α-cristobalite SiO2(101) slab bearing 4.9 single silanols (≡Si-OH) per square nanometer of surface, band of the umbrella of CH3 bonded to C (mixed with the wag of CH2 bonded to C and N; 8 modes per cell) at the reacting site after the step O-H* + Hf(NEt2)4 → O-Hf(NEt2)3* + HNEt2, computational cell 1.6 nm² in area; rev-vdW-DF2 (remark: not checked against measurements; the product may have lower forms); infrared band strength per cell for out-of-plane polarisation 16 km/mol